DFT results

crystal  system  theory  remark  result
Σ31 (7-32)[11-2] symmetric tilt grain boundary in CsCl-type NiAl  -  r²SCAN + Landauer transport  this method missed its lab check on pure metals' clean boundaries; a lower structure may exist  area-specific resistance 0.534 fΩ m²; average reflection probability R 35.3 %; ballistic Landauer conductance per unit area 0.6613 ×10¹⁵ S/m²
α-cristobalite SiO₂(101) slab with 2.5 HF nm⁻² adsorbed on its F-covered face (initially 4.9 F nm⁻²)  1.63 nm² cell  r²SCAN+rVV10  a rebuilt layer, which a real surface needn't reach  ⟨q_Bader⟩ before modification, lifted surface Si bonded to 1 added F 3.36 e; mean Bader charge after the modification, lifted surface Si bonded to 1 F of the added atoms 3.39 e; ⟨d(Si–O)⟩ before modification (unbroken back bonds, lifted surface Si bound to 1 added F) 1.611 Å; ⟨d(Si–O)⟩ after modification (unbroken back bonds, lifted surface Si bound to 1 added F) 1.604 Å
a-InGaZnO₄ (low density, 5.53 g/cc)  Zn atom (bonded to 4 O; 3.75 Å from the defect) at interstitial H (charge -1; as a hydroxyl; nearest metals Ga at 2.6 Å, Ga at 2.7 Å, Zn at 2.8 Å, In at 2.9 Å and In at 3.0 Å)  r²SCAN  such values missed their lab check; a learned potential made the glass; metals trap two of the electrons, and in HSE06 such forms are almost never as stable as charge +1; includes a lasting rearrangement of the glass  ⁶⁷Zn quadrupole coupling constant (C_Q) 45.3 MHz; η (EFG) 0.65
monoclinic HfO2(010) between TiN(001) electrodes  Hf atom (bonded to 6 O at 1.96 to 2.25 Å and 1 N at 2.88 Å; 2.8 Å from the defect's centre; 2.8 Å into the monoclinic HfO2(010) from the electrode's outer plane) at an O vacancy (2.0 Å into the monoclinic HfO2(010) from the electrode's outer plane) in a stack  r²SCAN ΔSCF  atoms' shifts narrowly missed their lab check; one small model of the interface; the stack has a lower, rebuilt form; without the defect, a final state screened by an electron from the metal, up to 1 eV under the poorly screened one; the frozen core made Hf's shifts 21% too large in test molecules  Hf 4f core-level shift relative to the same atom in the defect-free structure -0.53 eV
[Ag(HSO₄)(H₂O)₃]⁰(aq)  roughly tetrahedral, singlet, ligand bound by 1 sulfuryl O, protonated at sulfuryl O; ligand, in any protonation state: sulfate  ωB97M-V/SMD//B3LYP-D4 with no outer waters  -  Wiberg bond order from Ag to the ligand's sulfuryl O 0.08; smallest Ag–O(water) Wiberg bond index (WBI) 0.06; greatest Ag–Ow Wiberg index among the water ligands 0.14
the second transition state in the aqueous cleavage of the Si-Si bond of SiH(SiH3)2-SiH3 (a cluster model of silicon) by water  3 further explicit waters, in pure water, direct path with no adduct; at this point: 2 H transfers  ωB97M-V/SMD//B3LYP-D4  -  intrinsic atomic orbital (IAO) charge on the Si center 0.66 e; charge of the departing Si atom in the intrinsic atomic orbital basis -0.08 e
oxygen vacancy in amorphous mixed In–Zn oxide, metal ratio In:Zn = 1:1  162-atom sample no. 5  DD-PBE0  a learned potential made the glass; not checked against measurements; corrected for the glass's own relaxation  effective long-range hopping barrier with the deepest site as energy zero, charge +2 1.18 eV
F at the Σ9 (221)[1-10] symmetric tilt grain boundary in fcc Cu  one solute atom per 0.77 nm²  r²SCAN  only its sign was checked against measurements  effect of solute on work of separation, per solute atom, Rice-Wang (positive = cohesion-enhancing, negative = embrittling), ground-state solute site on either fracture surface -1.99 eV; solute-induced change in work of separation, with the solute at its most stable site on either fracture surface -0.42 J m⁻²